Computed values

Within LAK on r²SCAN geometries, an O atom (bonded to 1 Ga and 2 Zn; 3.36 Å from the defect) at an O vacancy (charge 0; the missing O was bonded to 1 In, 1 Ga and 1 Zn; nearest metals Ga at 1.5 Å, Zn at 1.8 Å, In at 1.8 Å, In at 3.4 Å and Zn at 3.4 Å) in amorphous phase of InGaZnO₄ (3 K/ps quench) (remark: such values missed their lab check; a learned potential made the glass) is found to have a quadrupole coupling C_Q of ¹⁷O of 3.59 MHz.